Simulation summary

DD-PBE0 on HSE06 geometries gives a vacancy of C in 4H-SiC [P63mc] (4H polytype, charge -1, spin 1/2, on the quasi-cubic site of C, about Cs symmetry, nucleus: C with 4 Si at 1.86 to 1.89 Å, 1.88 Å from the atom with the most spin, mean of 2 alike) an isotropic ¹³C hyperfine coupling constant of 5.86 MHz, a b(¹³C) (where A∥ = a + 2b) of 1.76 MHz and an atomic spin population (Voronoi partitioning) of 0.016 electrons.

HSE gives N on C's site next to a vacancy of C in C [Fd-3m] (charge -2, spin 1/2, about Cs symmetry, nucleus: C with 4 C at 1.51 to 1.56 Å, 1.51 Å from the atom with the most spin, mean of 2 alike) an isotropic ¹³C hyperfine coupling constant of -9.15 MHz, a b(¹³C) (where A∥ = a + 2b) of 1.71 MHz, an atomic spin population (Voronoi partitioning) of 0.006 electrons, an integrated s spin density inside the atomic PAW sphere of -0.001 electrons and an integrated p spin density inside the atomic PAW sphere of -0.006 electrons.